{"compound": "zinc-blende GaAs", "system": "gallium-on-arsenic antisite defect complexed with a gallium-on-arsenic antisite defect (Ga_{As}–Ga_{As}), charge -1, spin 1/2, about C1 symmetry, nucleus: As with 4 Ga at 2.45 to 2.49 Å, 4.14 Å from the atom with the most spin", "method": "r2SCAN on HSE06 geometries", "remark": "sensitive to the k-mesh; the sign means little, as η is near 1", "quadrupole coupling eQVzz/h of ⁷⁵As [MHz]": -17.3}